At the DFT (r2SCAN) level, In3Y10Te3 (space group P-62m) shows a lattice parameter a of 8.993 Å and a c lattice constant of 6.459 Å.
At the hybrid DFT (HSE06) level, Sr substituting for Ba (site 1 of 3) in Ba5In4S7Te4 (space group Imm2) (10% Sr) shows a lattice parameter a of 4.381 Å, a cell parameter along the b axis of 39.44 Å, a c lattice constant of 7.396 Å, an average of the 6 shortest interatomic distances from the doping site of 3.157 Å and an atomic volume change ΔΩ/Ω0 of -0.890 %.